compound & space group & case & measured & theory & result \\
\hline
YHfTaO6 & P42nm & - & - & r2SCAN & lowest optical phonon frequency at Γ (imaginary shown as negative) 69.10 cm⁻¹; average electronic part of the relative permittivity 4.421; n_avg (long-wavelength limit, mean over directions) 2.103; double refraction (ne − no) 0.090 \\
B3PAsSb & P3m1 & -2.25% biaxial strain in the (0001) plane & - & r2SCAN & strain energy per atom 16.80 meV per atom; average in-plane stress (tensile positive) -8.550 GPa \\
AlGaAsSb & Cc & - & - & r²SCAN-L & V/N 25.8 Å³/atom \\
HfRuVSi2 & I-4m2 & - & - & LDA & magnetic moment 0.00 μB/atom \\
ordered Ga0.75Al0.25N & P3m1 & -1.2% biaxial strain in the (0001) plane & Ga0.75Al0.25N (alloy, amorphous): electron mobility = 63.1 cm²/(V s) (film, 4.6e+10 carriers per cm³, Hall mobility, undoped, pulsed laser deposited) & PBEsol on HSE06 bands with spin–orbit coupling & orientation-averaged electron mobility at room temperature 1280 cm²/(V s); electron mobility μn (avg. in strained plane, T = 300 K) 1293 cm²/(V s); mobility of electrons along the normal to the strained plane at room temperature 1254 cm²/(V s); hole mobility at room temperature averaged over x, y and z 45.88 cm²/(V s); mean μp within the strained plane at room temperature 62.91 cm²/(V s); out-of-plane hole mobility at room temperature (normal to the strain plane) 11.83 cm²/(V s) \\
AuAg3 & Pmm2 & - & - & HSE06 & average DOS within approximately ±0.2 eV of the Fermi level 0.215 states/eV per atom; average Fermi velocity 12.86 10⁵ m/s \\
In2Al2PSb3 & P3m1 & - & - & LDA & formation energy from the elements -0.12 eV per atom \\
CsRbTl2Hg2S4 & P2 & +0.5% biaxial strain in the (001) plane & - & HSE06 & theoretical smallest valence-to-conduction band gap at the same k-point 2.247 eV \\